First-principles data

When a (110)-oriented surface of SnGe₂Se₂Te [#36] (slab thickness = 5.7 Å) is calculated with HSEsol, the IP is 4.76 eV.
When a (100)-oriented surface of ordered In₀.₂Ga₀.₈As [#119] (slab thickness = 4.1 Å) is calculated with HSE06 hybrid DFT, the IP is 5.50 eV.
We ran HSE06 hybrid DFT on a (110)-oriented surface of Lu₂Zr₂O₇ [#12] (slab thickness = 5.4 Å) and found that its IP is 7.50 eV.
When a sheet of WMo4S4Se6 is calculated with r2SCAN meta-GGA (remark: doubtful), the IP is 5.87 eV.
We ran r2SCAN meta-GGA on a (112̄0)-oriented surface of ordered Ga₁.₅Al₀.₅NP [#160] (slab thickness = 8.8 Å) and found that its IP is 5.26 eV.
We ran LDA+U on a (001)-oriented surface of TiVO₄ [#11] (slab thickness = 17.9 Å) and found that its IP is 5.05 eV.
We ran HISS on a (100)-oriented surface of Zr₂N₂O [#139] (slab thickness = 8.0 Å) and found that its IP is 5.75 eV.
We ran HSE06 hybrid DFT on a (101̄0)-oriented surface of Cd₃S₂Se [#186] (slab thickness = 7.3 Å) and found that its IP is 6.32 eV.
We ran optB86b-vdW on a sheet of Mo3S2SeTe3 [Cm] (1 layer) (remark: doubtful) and found that its IP is 5.55 eV.
We ran HSE12 on a (010)-oriented surface of BeZnTe₂ [#33] (slab thickness = 8.2 Å) and found that its IP is 6.13 eV.
When a free-standing 2D crystal of WMo₂S₆ [#8] (1L) is calculated with HSE12+SOC, the IP is 6.29 eV.
We ran HSE12s on a (112̄0)-oriented surface of ordered Cd₀.₂Hg₀.₈Se₀.₄Te₀.₆ [#160] (slab thickness = 4.5 Å) and found that its IP is 5.74 eV.
We ran r2SCAN meta-GGA on a (100)-oriented surface of Ca₂AsH [#129] (slab thickness = 10.9 Å) and found that its IP is 2.99 eV.
We ran rev-vdW-DF2 on a (112̄0)-oriented surface of K₃LaBr₆ [#148] (slab thickness = 8.2 Å) and found that its IP is 6.25 eV.
We ran HSE06 hybrid DFT on a (010)-oriented surface of CuGa₂AsSe₂ [#36] (slab thickness = 10.3 Å) and found that its IP is 5.41 eV.
When a (010)-oriented surface of KMnF₄ [#14] (slab thickness = 3.8 Å) is calculated with BEEF-vdW, the IP is 6.83 eV.
We ran r2SCAN meta-GGA on a free-standing 2D crystal of NaAlP₂Se₆ and found that its IP is 6.45 eV.
When SiO2 (amorphous) is measured, the ionisation energy is 9.4 eV. When a (100)-oriented surface of rutile-type SiO₂ (slab thickness = 8.4 Å) is calculated with MVS, the IP is 9.26 eV.
When a (112̄0)-oriented surface of K₆O₂Se [#162] (slab thickness = 13.8 Å) is calculated with HSE06 hybrid DFT, the IP is 2.74 eV.
When a (010)-oriented surface of CuHgSI [#33] (slab thickness = 8.3 Å) is calculated with DFT (PBEsol), the IP is 5.22 eV.
We ran r2SCAN+rVV10 on the (11-20) surface of Rb2LiCoCl6 [P-3m1] (10.3 Å film) and found that its IP is 6.46 eV.
When bismuth on the rhenium site (BiRe) in a sheet of ReOF₂ (1 out of 8) is calculated with HSEsol, the IP is 7.26 eV.
When a (112̄0)-oriented surface of hexagonal CsVCl₃ (slab thickness = 7.2 Å) is calculated with HSE06 hybrid DFT (remark: not the ground state), the IP is 4.68 eV.
We ran DFT-LDA on a (100)-oriented surface of ferruccite (NaBF₄) [#63] (slab thickness = 10.2 Å) and found that its IP is 9.74 eV.
When a (100)-oriented surface of ordered Cd₀.₂Zn₀.₈Se₀.₈Te₀.₂ [#119] (slab thickness = 4.1 Å) is calculated with r2SCAN meta-GGA, the IP is 5.68 eV.
When a (100)-oriented surface of CaO₃ [#41] (slab thickness = 11.3 Å) is calculated with optB88-vdW, the IP is 4.51 eV.
We ran HSE06 hybrid DFT on a (010)-oriented surface of PbSn₅Se₆ [#12] (slab thickness = 19.0 Å) and found that its IP is 4.45 eV.
We ran r2SCAN+D3(BJ) on a (112̄0)-oriented surface of SrHOBr [#186] (slab thickness = 6.2 Å) and found that its IP is 6.06 eV.
When the (010) surface of MgCdSSe [Cm] (8.3 Å film) is calculated with r2SCAN+D4, the IP is 6.41 eV.
We ran DFT (PBEsol) on the (010) surface of CsBC2F8 [P21/m] (11.3 Å film) and found that its IP is 7.21 eV.
When a (100)-oriented surface of SrAl₂Te₄ [#97] (slab thickness = 8.2 Å) is calculated with DFT (PBEsol), the IP is 5.61 eV.
When a (101̄0)-oriented film of Na₃Ba₃As₂Bi (approximately 7 Å thick, indexed in the unit cell of the ordered structure) is calculated with HLE17, the IP is 2.65 eV.